{"formula": "rhombohedral ordered Cd0.75Zn0.25S0.75Te0.25", "sg": "R3m", "xc": "GW (G₀W₀@r2SCAN)", "calculated smallest direct gap [eV]": 1.848}
{"formula": "Au2InGaS4", "sg": "I-4", "xc": "hybrid DFT (HSE06)", "calculated smallest direct gap [eV]": 0.676, "hole mass (harmonic mean over directions) [m_e]": 0.282}
{"formula": "orthorhombic ordered Mg0.5Zn0.5Te", "sg": "Pmc21", "case": "+2.4% biaxial (100) strain at constant perpendicular cell length", "xc": "r2SCANh", "calculated smallest direct gap [eV]": 2.461}
{"formula": "hexagonal YFI2", "sg": "P63/mmc", "xc": "vdW-DF", "calculated smallest direct gap [eV]": 2.703}